CCHCHCHCHCC/Mo(110) / rev-vdW-DF2 / q$_{Bader}$(ads) -2.52 e / work function shift on adsorption at 1 adsorbate per 1.12 nm² -0.39 eV / ω$_{max}$ of the adsorbate (harmonic) 3051 cm^-1
hydroxylated monoclinic HfO2(-111), with 2.3 terminal OH and 2.3 bridging OH per nm², etch step *Hf + *OH + HCl(g) + H2O(g) → *Hf-Cl + H2O(g) + H2O(g) (HCl turning OH into H2O, with H2O as the proton's relay), 1.31 nm² cell / RPBE//r²SCAN+rVV10 (remark: not checked against measurements; a better way to the gas may need less) / desorption energy (E$_{des}$) of both product molecules 1.27 eV
adsorbed O$_{2}$ on a bare α-Al$_{2}$O$_{3}$ (0001) surface, coverage 0.73 per nm², intact / HSE06-D3//r²SCAN+rVV10 (remark: not checked against measurements) / binding energy to the surface (negative if bound) -0.23 eV
InGaZnO$_{4}$ (amorphous), O atom (bonded to 1 In, 2 Ga and 1 Zn at 1.83 to 2.31 Å), defect-free, quenched sample 8 / DFT (r2SCAN) (remark: such values missed their lab check; a learned potential made the glass) / ¹⁷O quadrupolar coupling constant C_Q -1.97 MHz / η (EFG) 0.42
dissociative electron attachment to gas-phase CH$_{2}$ClCH$_{2}$Cl yielding Cl⁻ and CH$_{2}$ClCH$_{2}$, parent molecule: 1,2-dichloroethane / r²SCAN-D4//ωB97X-D3(BJ) (remark: not checked against measurements) / 0 K thermochemical threshold energy -0.20 eV
diamond cubic Si [Fd-3m], interstitial Ir, charge 0, spin 1/2, about Cs symmetry, nucleus: Si with 4 Si at 2.35 to 2.37 Å, 3.8 Å from the atom with the most spin, mean of 2 alike / DD-PBE0 on HSE06 geometries / site spin magnetisation (Voronoi-cell integration) 0.015 electrons
wz-AlN with a cation-site Gd concentration of 25%, stress-free, one quasi-random Al36Gd12N48 cell, single domain / DFT (PBEsol) (remark: not checked against measurements) / e33 piezoelectric coefficient 1.83 C/m2 / e31 piezoelectric coefficient -0.74 C/m2 / e15 piezoelectric coefficient -0.44 C/m2 / effective piezoelectric stress coefficient e$_{31}$,f of a clamped film -1.57 C/m2
cobalt metal [P6$_{3}$/mmc, no. 194], freestanding (0001) thin film (t = 0.4 nm), 2 atomic layers, 300 K, current along [1-100] / r²SCAN on rescaled PBEsol geometries (remark: not checked against measurements) / ballistic Landauer conductance per width 5.48 G₀/nm / ballistic conductance normalised to cross-sectional area 1.06 ×10¹⁵ S/m² / conductance per unit cross section relative to bulk in the ballistic limit 1.03 / bulk-normalized conductivity (CRTA, same τ as bulk) 1.16 / majority-spin fraction of the ballistic conductance 53 %
wurtzite ZnO [P63mc], vacancy of Zn, charge 0, spin 1, about Cs symmetry, nucleus: O with 3 Zn at 1.89 to 1.90 Å, 3.51 Å from the atom with the most spin / r²SCAN on HSE06 geometries / e²qQ/h for ¹⁷O 1.88 MHz / site spin magnetisation (Voronoi-cell integration) 0.121 electrons
unsupported 8-cation-layer Hf$_{0.5}$Zr$_{0.5}$O$_{2}$ (111) slab cleaved from the monoclinic P21/c phase, Hf and Zr in alternate planes, bare / one-shot HSE06 on r²SCAN+rVV10 orbitals and geometries (remark: not checked against measurements; the k-mesh can miss a band edge) / ionisation energy (mean of both faces) 7.88 eV / E$_{ea}$ averaged over the two sides 2.53 eV / calculated band-gap energy (counting any surface states) 5.4 eV
titanium trialuminide [I4/mmm, no. 139], cobalt diffusion via vacancies, on Al's site, paired with a vacancy of Al / PBEsol on r²SCAN geometries / m_Co at the TS 0.8 μ_B
[Cd(H$_{2}$PO$_{4}$)(H$_{2}$O)$_{5}$]+ (solvent: water), octahedral, singlet, ligand bound by 1 phosphoryl O, protonated at phosphoryl O ×2; ligand, in any protonation state: phosphate / ωB97M-V/SMD//B3LYP-D4 with 12 explicit outer waters / total outer-water charge (IAO) 0.40 e
c-indium sesquioxide, $\mathrm{As_{O}}$ defect, charge +1 / DFT (r2SCAN) (remark: such values missed their lab check) / initial-state O 1s core-level binding energy shift relative to the pristine crystal for an atom 1.9 Å from the defect center 1.31 eV / initial-state O 1s core-level binding energy shift relative to the pristine crystal for an atom 3.0 Å from the defect center 0.16 eV / initial-state O 1s core-level shift (CLS) in binding energy vs. pristine bulk, mean over 2 atoms 3.1 Å from the defect centre 0.15 eV / initial-state O 1s core-level binding-energy shift relative to the perfect crystal (single atom 3.4 Å from the defect center, lower value of the 2 inequivalent sites at that distance) 0.60 eV / initial-state ΔE$_{B}$(O 1s) w.r.t. perfect crystal (one atom at r = 3.4 Å from defect center, higher-valued of 2 site types at this r) 0.68 eV / initial-state ΔE$_{B}$(O 1s) w.r.t. perfect crystal (avg. of 2 atoms at r = 3.5 Å from defect center, lower-valued of 2 site types at this r) 0.36 eV
free pair of neutral carbon and magnesium atoms, lowest electronic state found, classical scattering by the repulsive part of the potential, C striking Mg at rest, by laboratory energy / scalar-relativistic r²SCAN (remark: not checked against measurements) / nuclear stopping cross section at 149 eV 112 eV Å² / nuclear stopping cross section at 448 eV 165 eV Å² / nuclear stopping cross section at 1494 eV 224 eV Å² / nuclear stopping cross section at 4483 eV 230 eV Å²
rearranged form of α-cristobalite SiO2(101) with NH2, after replacing 4.9 NH2 per nm² by Cl, 1.63 nm² cell / r²SCAN+rVV10 (remark: the surface is metastable, as it has a lower form) / average Bader charge, before surface modification, on surface Si atoms that receive 1 added Cl 3.33 e / mean QTAIM (Bader) atomic charge of surface Si in the modified surface, 1 added Cl attached 3.30 e / average initial length of the Si–O back bonds left unbroken by the modification, for surface Si atoms that bond to 1 added Cl 1.622 Å / final mean length of surviving Si–O back bonds at surface Si coordinated by 1 added Cl 1.613 Å
Si-substituted HfO$_{2}$ with the tetragonal P42/nmc structure and an Si cation fraction of 6.25%, clamped to the polar phase's (111) plane at +3% biaxial strain, in its own lowest orientation, one quasi-random Hf30Si2O64 cell / DFT (LDA) (remark: not checked against measurements; the tetragonal cell is distorted, and is tetragonal only on average) / calculated band-gap energy (counting any defect levels) 4.3 eV
bare Cu(111), etch step HBr(g) → Br (on 3 Cu) + H (on 3 Cu) (HBr breaking its H-Br bond), 0.88 nm² cell / RPBE//r²SCAN+rVV10 (remark: not checked against measurements) / adsorption energy of the reactant in the initial state, negative when bound 0.18 eV / reaction energy ΔE$_{r}$ from the isolated reactants to the product -0.92 eV
MoSe$_{2}$ (3 layers, stacking AbA/CaC/AbA), sites lettered from the bottom, anions in capitals / rev-vdW-DF2 (remark: not checked against measurements) / valence band edge E$_{v}$ relative to the vacuum above the top surface -5.300 eV / conduction band edge with respect to the vacuum level above the slab -4.282 eV
OH on the Si/Ti-terminated (0001) surface of Ti$_{5}$Si$_{3}$ / rev-vdW-DF2 (remark: this method missed its lab check; the program warned about an electronic state) / formation energy referenced to gas-phase H$_{2}$O and H$_{2}$ -2.38 eV
reaction Ir(acac)3* → Ir(acac)2* + acac* on Al/Ir-terminated IrAl(110), acac: acetylacetonate / harmonic transition-state theory on optB88-vdW//rev-vdW-DF2 (remark: the same calculation in rev-vdW-DF2 missed its lab check on barriers; DFT didn't follow the whole path) / log10 k$_{fwd}$ (s⁻¹) at 200 °C 5.0 / log10 k$_{fwd}$ (s⁻¹) at 300 °C 6.5 / log10 k$_{fwd}$ (s⁻¹) at 400 °C 7.6 / log10 of the reverse rate constant in s⁻¹ at 300 °C, per site at unit coverages -10.9 / log10 of the reaction probability per incident gas molecule at 300 °C -2.5
free pair of neutral fluorine and mercury atoms, lowest electronic state found / scalar-relativistic r²SCAN / energy spacing of the two most stable electronic configurations identified at an interatomic distance of 0.25 Å 0.22 eV / energy spacing of the two most stable electronic configurations identified at an interatomic distance of 0.3 Å 0.21 eV / energy spacing of the two most stable electronic configurations identified at an interatomic distance of 0.35 Å 0.29 eV / energy spacing of the two most stable electronic configurations identified at an interatomic distance of 0.4 Å 0.69 eV / energy spacing of the two most stable electronic configurations identified at an interatomic distance of 0.6 Å 0.30 eV / energy spacing of the two most stable electronic configurations identified at an interatomic distance of 0.7 Å 0.44 eV
dissociation of adsorbed CF$_{2}$ into adsorbed CF and F on Ir(211) / rev-vdW-DF2 (remark: this method missed its lab check) / forward barrier E$_{a}$,fwd, referenced to the adsorbed reactant 0.67 eV
wurtzite AlN [P63mc], Sc on Al's site, neutral / PBEsol (partly with r²SCAN force constants) + T-matrix (remark: not checked against measurements) / ν$_{res}$ for phonon scattering 5.0 THz
substitutional N at the O site in a-InGaZnO with In:Ga:Zn = 2:3:1, mean over 6 sites with 1 In + 2 Ga around the replaced O / hybrid DFT (HSE06) (remark: a learned potential made the glass; not checked against measurements, and a related check on crystals missed; a single hole may be bound too weakly) / donor ionization energy (+/0) 1.09 eV / (0/-) thermodynamic transition level below the conduction band edge 1.08 eV / (+/0) thermodynamic transition level above the valence band edge 1.57 eV / acceptor ionization energy (0/-) 1.58 eV